First-principles data

Crystal	Symmetry	measured	Functional	B$_{0}$ [GPa]
CaH$_{4}$Hf	I4$_{1}$/amd	-	r2SCAN meta-GGA	92
trirutile Al$_{2}$O$_{6}$Te	-	-	r2SCAN meta-GGA	228
Ru3IrHgSb9Te3	R3	-	r2SCAN meta-GGA	101
Be$_{2}$P$_{2}$SeSi	I$\bar{4}$m2	-	r2SCAN meta-GGA	94
Au$_{2}$CoFeO$_{4}$	P2/m	-	r2SCAN+U	172
Ga$_{3}$Pd$_{5}$Y$_{2}$	Cmc2$_{1}$	-	r2SCAN meta-GGA	123
CN$_{4}$NbTi$_{4}$	I4/mmm	-	r2SCAN meta-GGA	298
WSi2	C222	WSi2 (I4/mmm): bulk modulus 222 GPa	r2SCAN meta-GGA	235
CuZnVO5H	P212121	-	r2SCAN meta-GGA	53
Ag$_{2}$Hg	Immm	-	r2SCAN+rVV10	98
BiSnTe	P$\bar{3}$m1	-	r2SCAN+rVV10	49
La$_{8}$NiRh$_{5}$	I$\bar{4}$	-	r2SCAN meta-GGA	59